DFT results

compound; case; theory; remark; ionisation energy change ΔIE from the bare film (bulk band-edge reference, two-face average) [eV]
a free-standing (011) film of 8 cation layers cut from polar orthorhombic (Pca21) ZrO2; polar axis c, with 1 × (O²⁻ added on the positive face and O²⁻ taken off on the negative face) per 38 Å² cell; HSE06 on r2SCAN+rVV10 geometries; "not checked against measurements; the bare film is only metastable; it may have no barrier to the lower form; only metastable"; 0.26